With HISS, we obtain for the Ca_Al-V_N associate in 2H-AlN (M_tot = 1 μ_B at q = -1, M_tot = 0 μ_B at q = -2) (remark: a lower electronic state was found; such values missed their lab check) a vertical electron photoionization energy of the defect in charge state -2 of 1.58 eV, a vertical emission energy for radiative capture of a hole by the defect in charge state -2 of 5.04 eV and a vertical optical ionization energy, hole to the valence band, initial charge state -1 of 6.60 eV.
Calculations on the N_i defect in ordered Hf0.5Zr0.5O2 (space group Pc, #7) (N↑ − N↓ equivalent to 1 μB at q = +2 and 0 μB at q = +1, higher-lying local minimum at q = +1) with r2SCAN meta-GGA (remark: the host also self-traps holes; such energies were too low in their lab check) yield a vertical optical ionization energy, hole to the valence band, initial charge state +2 of 2.40 eV.